When a (110) slab of Sc4RhGa3 (ca. 9 Å thick, outermost gallium exchanged for aluminum) is calculated with HSE12s, the calculated band gap is 0.00 eV.
We ran PBEsol on the neutral v_Pt defect (site 1 of 4) in V2Pt9Au [P4/mmm] (24 atoms per supercell) (remark: doubtful) and found that its net spin moment of the cell is 0.752 μB.
We ran r2SCAN on the W_Ta defect (site 4 of 5) in Ta7Mo [Pmmm] (1 of 28 replaced) and found that its substitution energy is -0.07 eV.
We ran optB88-vdW on the neutral V_Mo defect in MoPtNi2 [I4/mmm] (32 atoms per supercell) and found that its density of states within about 0.4 eV of the Fermi level is 0.884 states/eV per atom.
When Cd2ZnNAs [P21/m] is calculated with HSE06, the calculated band gap is 0.00 eV.
We ran r2SCAN+rVV10 on Nb2V3Al [R-3m] and found that its density of states within about 0.4 eV of the Fermi level is 1.046 states/eV per atom.
When the Mn_Cr defect in CrF5 (chromium(V) fluoride) [Pbcm] (1 of 4 replaced) is calculated with M08-HX, the calculated gap between filled and empty levels is 5.653 eV, the net spin moment of the cell is 5 μB and the largest spin moment on one atom is 2.266 μB.
We ran r2SCAN on the Mn_Cu defect in MgCuSb [Pnma] (1 of 8 replaced) and found that its density of states within about 0.4 eV of the Fermi level is 0.185 states/eV per atom, its spin polarisation near the Fermi level is -42.74 %, its net spin moment of the cell is 4.17 μB and its largest spin moment on one atom is 3.941 μB.
We ran AM05 on the (100) surface of In4GaAs2Sb3 [I-4m2] (6.7 Å film) and found that its ionization potential is 4.38 eV.
When BaSr3Ni2Bi2O12 [P-4m2] is calculated with PBEsol, the energy of formation is -1.76 eV per atom.
When the (10-11) facet of CaTiO3 (calcium titanium trioxide) [R-3] (film thickness 4.4 Å) is calculated with HSE06, the calculated smallest direct gap is 4.940 eV. Experimentally, bulk CaTiO3 (orthorhombic perovskite, Pnma) has a smallest direct gap of 3.5 eV (Gamma-Gamma, approximate).
When the neutral V_Hf defect in Hf4GeSi [I422] (24 atoms per supercell) is calculated with SCAN+rVV10, the density of states within about 0.4 eV of the Fermi level is 0.653 states/eV per atom.